{"formula": "Sn-substituted Pca2₁ ZrO2, 6.25% of cation sites", "case": "biaxially strained (-2%) (001) film, single Zr30Sn2O64 SQS, coherent polarization reversal by exchange of the polar and nonpolar spacer layers", "xc": "r2SCAN+rVV10", "remark": "not checked against measurements", "barrier height for polarization switching [meV per formula unit]": 46.3, "energy difference between the reversed and initial states at fixed dopant positions [meV per formula unit]": 0.0, "spontaneous polarization P_s (half the switched charge along c) [μC/cm²]": 59.4}
{"formula": "wurtzite AlN with Y on 8.33% of the cation sites", "case": "(0001) film at +1% biaxial strain, one quasi-random Al44Y4N48 cell, lowest unconstrained path found for polarization reversal in 48 formula units", "xc": "r2SCAN meta-GGA", "remark": "not checked against measurements", "barrier height for polarization switching [meV per formula unit]": 65.5}
{"formula": "polar orthorhombic (Pca21) HfO2 with Mg on 6.25% of the cation sites and Ta on 12.5% of the cation sites", "case": "stress-free, one Hf26Ta4Mg2O64 SQS, homogeneous ferroelectric reversal, oxygen shifting across the cation planes via the Pbcm phase", "xc": "r2SCAN+rVV10", "remark": "not checked against measurements", "barrier height for polarization switching [meV per formula unit]": 168.1, "energy difference between the reversed and initial states at fixed dopant positions [meV per formula unit]": 4.1, "spontaneous polarization P_s (half the switched charge along c) [μC/cm²]": 70.0}
{"formula": "Ce-substituted Pca2₁ Hf0.5Zr0.5O2, 12.5% of cation sites", "case": "biaxially strained (0%) (001) film, single Hf14Zr14Ce4O64 SQS, coherent polarization reversal by exchange of the polar and nonpolar spacer layers", "xc": "HSE06 on r2SCAN+rVV10 geometries", "remark": "not checked against measurements", "barrier height for polarization switching [meV per formula unit]": 40.1}